Compound  Case  Theory  Remark  Ru 3d5/2 binding energy (referenced to the Fermi level, calibrated to one measured line) [eV]  ΔE_B(Ru 3d5/2) relative to the substrate line [eV]
uncovered (0001) face of ruthenium  surface Ru atom (bonded to 9 Ru, and to W of the adsorbate; 0.1 Å above the adsorbate-free surface's top heavy atom; one of 2 alike) beside the adsorbed product of the step WF4* → WF3* + F* (earlier: WF6 dissociates at its bond to F, then the fragment gives F to the face), adsorbate coverage of 0.99 per nm²  RPBE ΔSCF on r²SCAN+rVV10 geometries  its lab check passed, but had no case like this; the product may have lower forms  279.71  -0.29